- orthorhombic GdIn3O6 (space group Pca21): DFT (r2SCAN) mass density 7.59 g/cc, energy above the convex hull of competing phases 36 meV atom⁻¹, E_coh 5.11 eV per atom
- B20 manganese monosilicide: DFT (r2SCAN) mass density 5.83 g/cc, E_coh 4.28 eV per atom, electronic density of states at the Fermi level N(E_F) 0.247 per eV per atom [measured: density 5.9 g/cm³ (288 K)]
- cubic Fe3Ni (space group Pm-3n): DFT (r2SCAN) mass density 8.04 g/cc, energy above the convex hull of competing phases 40 meV atom⁻¹, E_coh 4.69 eV per atom, electronic density of states at the Fermi level N(E_F) 0.71 per eV per atom
- triclinic YReNSeF2 (space group P-1): r2SCAN+rVV10 mass density 6.61 g/cc, energy above the convex hull of competing phases 100 meV atom⁻¹, E_coh 5.91 eV per atom
- tetragonal TaFe3 (space group P4/mmm): DFT (r2SCAN) mass density 11.29 g/cc, energy above the convex hull of competing phases 67 meV atom⁻¹, E_coh 5.48 eV per atom, electronic density of states at the Fermi level N(E_F) 0.47 per eV per atom
- MgCr6Sn (space group Cmcm): DFT (r2SCAN) mass density 5.93 g/cc, E_coh 3.23 eV per atom
- triclinic AgTaSb2Te6 (space group P1): r2SCAN+rVV10 mass density 7.29 g/cc, energy above the convex hull of competing phases 53 meV atom⁻¹, E_coh 3.37 eV per atom, electronic density of states at the Fermi level N(E_F) 0.33 per eV per atom
- rhombohedral CoGeS4 (space group R-3m): r2SCAN+rVV10 mass density 4.15 g/cc, energy above the convex hull of competing phases 168 meV atom⁻¹, E_coh 3.84 eV per atom, electronic density of states at the Fermi level N(E_F) 0.41 per eV per atom
- hexagonal Mn3Si (trimanganese silicide) (space group P63/mmc): DFT (r2SCAN) mass density 6.36 g/cc, energy above the convex hull of competing phases 76 meV atom⁻¹, E_coh 3.80 eV per atom, electronic density of states at the Fermi level N(E_F) 0.49 per eV per atom [measured: Mn3Si (Fm-3m): density 6.72 g/cm³]
- MgW2CoP4 (space group P63/mmc): r2SCAN+rVV10 mass density 8.21 g/cc, energy above the convex hull of competing phases 84 meV atom⁻¹, E_coh 5.19 eV per atom, electronic density of states at the Fermi level N(E_F) 0.38 per eV per atom
- orthorhombic Ba2RuO6 (space group Cmcm): DFT (r2SCAN) mass density 6.03 g/cc, energy above the convex hull of competing phases 73 meV atom⁻¹, E_coh 4.91 eV per atom, electronic density of states at the Fermi level N(E_F) 0.39 per eV per atom
- orthorhombic Hf2Ni5N (space group Pmmm): DFT (r2SCAN) mass density 11.20 g/cc, energy above the convex hull of competing phases 237 meV atom⁻¹, E_coh 5.60 eV per atom, electronic density of states at the Fermi level N(E_F) 0.67 per eV per atom